Simulation summary

When the Li_Pd defect (next to 3 In and 9 Pd) in Pd2CuIn (P3m1) (dopant: Li, 5.56%) is calculated with r2SCAN+SOC, the density of states within about 0.4 eV of the Fermi level is 0.472 states/eV per atom.
We ran DFT-PBEsol on ZrTa5Ru6 (P2/m) and found that its density of states within about 0.4 eV of the Fermi level is 0.703 states/eV per atom, its shear modulus (Hill average) is 84.43 GPa, its Young's modulus (Hill average) is 228.5 GPa, its Poisson's ratio (Hill average) is 0.353, its longitudinal speed of sound in a polycrystal is 5.128 km/s and its transverse speed of sound in a polycrystal is 2.443 km/s.
When PtNi2B (Cmcm) is calculated with DFT-PBEsol, the density of states within about 0.4 eV of the Fermi level is 0.713 states/eV per atom.
When CaPd2Ag4 (I4/mmm) is calculated with WC, the density of states within about 0.4 eV of the Fermi level is 0.349 states/eV per atom.
When 2H-niobium(IV) selenide (P63/mmc) is calculated with DFT (LDA), the density of states within about 0.4 eV of the Fermi level is 0.738 states/eV per atom.
When Zr6CO2 (P-31m) is calculated with DFT (LDA), the density of states within about 0.4 eV of the Fermi level is 0.870 states/eV per atom.
When the Li_Au defect in SrCa2Au (P4/mmm) (1 out of 8) is calculated with r2SCAN+rVV10+SOC, the density of states within about 0.4 eV of the Fermi level is 0.857 states/eV per atom.
We ran mBEEF on Sn2Si7C (R3m) and found that its density of states within about 0.4 eV of the Fermi level is 0.077 states/eV per atom.
We ran DFT-HSE06 on LuLi4Ag (P6/mmm) and found that its density of states within about 0.4 eV of the Fermi level is 0.472 states/eV per atom.
We ran HSE12s on a neutral La vacancy (site 3 of 3) in La5InAl4 (P4/mmm) (40-atom cell) and found that its density of states within about 0.4 eV of the Fermi level is 0.496 states/eV per atom.
We ran DFT-HSE06 on Co substituting for Rh in Sr3RhN3 (P63/m) (1 in 4) (remark: doubtful: the cell isn't fully relaxed) and found that its density of states within about 0.4 eV of the Fermi level is 0.109 states/eV per atom, its spin polarisation near the Fermi level is -1.57 %, its net spin moment of the cell is 4 μB and its largest spin moment on one atom is 2.535 μB.
We ran DFT-r2SCAN on the Au_Zn^{0} defect in La8AuZn2 (P-1) (cell size N_atoms = 33) and found that its density of states within about 0.4 eV of the Fermi level is 1.051 states/eV per atom.
When the Ti_Zr defect (site 2 of 2) in Zr2Ta2WC5 (Cm) (1 out of 6) is calculated with DFT-HSE06, the density of states within about 0.4 eV of the Fermi level is 0.236 states/eV per atom.
When a neutral Te vacancy in Sc2SbTe (R3m) (28-atom cell) is calculated with DFT (LDA), the density of states within about 0.4 eV of the Fermi level is 0.694 states/eV per atom.
We ran DFT-PBEsol on the S_Se defect (site 2 of 8) in V9Se8 (P1) (1 out of 16) and found that its density of states within about 0.4 eV of the Fermi level is 0.642 states/eV per atom.
We ran r2SCAN+SOC on a neutral Sn vacancy in RhPtPdSn (Pmmm) (32-atom cell) and found that its density of states within about 0.4 eV of the Fermi level is 0.852 states/eV per atom.
We ran DFT-r2SCAN on the Li_Au defect in δ-AuSn (1 out of 16) (remark: doubtful) and found that its density of states within about 0.4 eV of the Fermi level is 0.308 states/eV per atom.
When K2TaSnO6 (Fm-3m) is calculated with DFT (LDA), the density of states within about 0.4 eV of the Fermi level is 0.495 states/eV per atom.
When the C_O defect in La2BiO2 (I4/mmm) (1 out of 10) is calculated with DFT-HSE06, the density of states within about 0.4 eV of the Fermi level is 0.174 states/eV per atom.
We ran SG4 on C40 TaSi2 (P6422) and found that its density of states within about 0.4 eV of the Fermi level is 0.301 states/eV per atom.
When the Na_Zr defect in ordered Hf0.5Zr0.5B2 (P6/mmm) (1 out of 4) is calculated with SCAN+rVV10, the density of states within about 0.4 eV of the Fermi level is 0.134 states/eV per atom.
When Nb substituting for Sc in Sc2Zn3In3 (Pmmm) (12.5% Nb) is calculated with r2SCAN+SOC, the density of states within about 0.4 eV of the Fermi level is 0.391 states/eV per atom.
When the V_Fe^{0} defect (site 3 of 3) in Fe7Ir (I4/mmm) (cell size N_atoms = 32) is calculated with DFT-r2SCAN, the density of states within about 0.4 eV of the Fermi level is 0.650 states/eV per atom, the spin polarisation near the Fermi level is -50.56 %, the net spin moment of the cell is 78.19 μB and the largest spin moment on one atom is 3.041 μB.
When L12 Pt3Sn is calculated with WC, the density of states within about 0.4 eV of the Fermi level is 0.344 states/eV per atom.